DFT results

With PET-OMAD-S+D3(BJ) (machine-learned potential), we obtain for GePTe3 (space group R-3) (+1.5% biaxial strain in the (0001) plane) an elastic strain energy of 2.220 meV per atom and a half-trace of the in-plane stress tensor (compression negative) of 1.013 GPa.